* FrTlGeBr6 (F-43m, No. 216): HSEsol ΔEf -0.96 eV/atom
* NaNi2F6 (Imm2): r2SCAN+U ΔEf -2.26 eV/atom
* BaHf(BO3)2 (R-3c): HSE06 ΔEf -3.09 eV/atom
* La3SiBi2 (Cmcm, No. 63): r2SCAN ΔEf -1.04 eV/atom
* KAuTe (P63/mmc, No. 194): HSE06+D3 ΔEf -0.71 eV/atom
* Ca2InTaO6 (I4/m, No. 87): r2SCAN ΔEf -2.91 eV/atom
* Ra2SrSi2O7 (P-421m): r2SCAN ΔEf -3.17 eV/atom
* CrMoO4 (Cmmm, No. 65): PBE+U ΔEf -2.14 eV/atom
* delafossite YCuO2 (R-3m): PBEsol ΔEf -2.41 eV/atom
* LuOI (P4/nmm): r2SCAN+D4 ΔEf -2.95 eV/atom
* MnOBr (P21/m, No. 11): r2SCAN+rVV10 ΔEf -1.59 eV/atom
* Ba3WO6 (Fm-3m): r2SCAN ΔEf -2.84 eV/atom
* TiVH4 (I41/amd, No. 141): r2SCAN ΔEf -0.40 eV/atom
* K2Mg(CO3)2 (Cm, No. 8): PBE0 ΔEf -1.92 eV/atom
* AgSi2P3 (Imm2, No. 44): r2SCAN ΔEf -0.16 eV/atom
* Pd2AgGa (Immm): r2SCAN ΔEf -0.45 eV/atom
* Hf2Br3Cl3 (Amm2, No. 38): r2SCAN+rVV10 ΔEf -1.75 eV/atom
* CaPt6B3 (P-6m2, No. 187): r2SCAN ΔEf -0.53 eV/atom
* Lu2ZnZrO6 (P-4m2, No. 115): HSE06 ΔEf -3.09 eV/atom
* K2Ti6O12Se (C2/m, No. 12): r2SCAN+rVV10 ΔEf -3.08 eV/atom
* Pb2MnTcO6 (Fm-3m, No. 225): r2SCAN+rVV10 ΔEf -1.63 eV/atom
* SrZn2N2 (P-3m1): r2SCANh ΔEf -0.43 eV/atom
* YRh3Si2 (Imma, No. 74): r2SCAN ΔEf -1.13 eV/atom
* ScCuIn (P-62m, No. 189): r2SCAN ΔEf -0.43 eV/atom
* LaNi5H6 (P3m1, No. 156): r2SCAN ΔEf -0.24 eV/atom
* CaNiF5 (C2/c, No. 15): PBE ΔEf -2.60 eV/atom
* Mg4CdS5 (C2/m): HSEsol ΔEf -1.43 eV/atom
* SrFeO2F (Ima2, No. 46): r2SCAN+U ΔEf -2.73 eV/atom
* HfRuGe (P-62m, No. 189): PBE ΔEf -0.72 eV/atom
* V3Os (Pm-3n): PBE ΔEf -0.33 eV/atom
* K2ZnAs2 (C2/c): HSEsol ΔEf -0.42 eV/atom
* Ca2YInS4 (Cmmm, No. 65): HSEsol ΔEf -1.93 eV/atom